A surface W atom (bonded to 10 W, and to 2 C of the adsorbate; 0.2 Å above the adsorbate-free surface's top heavy atom; one of 2 alike) beside intact adsorbed MgCp2 on bare W(110) (coverage 0.88 per nm²) was studied in r2SCAN+rVV10 (remark: partly dissociated, with a bond stretched by over 18%), where its minimum bond distance r_min(W–W) equals 2.72 angstrom, its d_max(W–W) equals 3.23 angstrom, its shortest W–C bond length to the adsorbate equals 2.26 angstrom and its longest W–C bond length to the adsorbate equals 2.51 angstrom.